The (010) surface of orthorhombic MgGeN2 [Pna21] (atoms: as cut, against: GaN) was studied in band alignment in G0W0 (on r2SCAN's bands), where its G0W0 conduction band offset relative to GaN equals 1.08 eV, its G₀W₀ VBO for holes coming from GaN equals 0.06 eV and its G0W0 limiting barrier height from GaN equals 0.06 eV.